According to DFT-PBEsol, neutral Pd on the vanadium site (Pd(V)) (next to 8 Pd and 4 V) in monoclinic V5Pd7 [C2/m, no. 12] (36-atom cell, V-rich) has a defect formation energy of 0.25 eV.

According to hybrid DFT (HSE06), a neutral W monovacancy (v(W)) in cubic ZrV4W [F-43m, no. 216] (24-atom cell, from the pure elements) (remark: doubtful: it includes the strain energy of another functional's geometry) has a defect formation energy of 4.83 eV.

According to optPBE-vdW, a neutral Zn-on-Ir antisite (next to 4 Ir, 6 Ti and 2 Zn) in Ti5Ir6Zn [C2/m] (24-atom cell, from the pure elements) (remark: doubtful: it includes the strain energy of another functional's geometry) has a defect formation energy of 1.40 eV.

According to DFT (LDA), a neutral K vacancy (site 1 of 2) in K2SrThS4 [P2/m] (48-atom cell, from the pure elements) (remark: doubtful: it includes the strain energy of another functional's geometry) has a defect formation energy of 3.69 eV.

At the r2SCAN+D3(BJ)-ATM level, neutral Nb on the Zr site (NbZr) (site 2 of 2) in trigonal Zr2Ti3NbN6 [P3m1, no. 156] (48-atom cell, from the pure elements) shows a defect formation energy of 1.30 eV.

According to DFT (r2SCAN), a neutral Sb vacancy (4-fold site) in Sr2Ir4SnSb3 [P-4m2] (30-atom cell, from the pure elements) has a defect formation energy of 2.75 eV.

At the DFT (r2SCAN) level, a neutral Si interstitial (Si(i)) in monoclinic Si5C [P2/m, no. 10] (24-atom cell, C-rich) shows a defect formation energy of 1.66 eV.

According to PET-OMat-S (machine-learned potential), a neutral Sn vacancy (next to 3 Sb and 3 Se) in Sn6Sb2TeSe3 [P-1] (36-atom cell, from the pure elements) has a defect formation energy of 0.89 eV.

At the hybrid DFT (HSE06) level, neutral S on the P site (SP) in orthorhombic CoPS (cobalt phosphosulfide) [Pmn2_1, no. 31] (24-atom cell, from the pure elements) (remark: doubtful: it includes the strain energy of another functional's geometry) shows a defect formation energy of 1.09 eV.

According to DFT (LDA), a neutral O interstitial in TiMo2NbS8 [Imm2] (24-atom cell, from the pure elements) (remark: doubtful: it includes the strain energy of another functional's geometry) has a defect formation energy of -1.52 eV.

According to optB88-vdW, a neutral Pt monovacancy (VPt) (5-fold site) in tetragonal Sr2Pt3Ga4Sn [P-4m2, no. 115] (30-atom cell, from the pure elements) (remark: doubtful: it includes the strain energy of another functional's geometry) has a defect formation energy of 2.15 eV.

According to DFT-PBEsol, neutral Al on the Ge site (AlGe) in hexagonal Zr3CuAl3Ge2 [P-62m, no. 189] (27-atom cell, from the pure elements) has a defect formation energy of 0.73 eV.

According to DFT-PBEsol, a neutral Fr monovacancy (VFr) in cubic Fr2AgSbCl6 [Fm-3m, no. 225] (30-atom cell, from the pure elements) has a defect formation energy of 3.81 eV.

At the DFT (r2SCAN) level, a neutral Pt-on-Ni antisite (site 1 of 4) in MnFePt2Ni4 [Pmm2] (32-atom cell, from the pure elements) shows a defect formation energy of -0.04 eV.

According to rev-vdW-DF2, a neutral S monovacancy (VS) in rhombohedral ordered Sr0.5Ca0.5S0.5Se0.5 [R3m, no. 160] (28-atom cell, from the pure elements) (remark: doubtful: it includes the strain energy of another functional's geometry) has a defect formation energy of 5.11 eV.

At the DFT-PBEsol level, a neutral Os interstitial (Os(i)) in triclinic La6OsI10 [P-1, no. 2] (34-atom cell, from the pure elements) (remark: doubtful) shows a defect formation energy of 2.37 eV.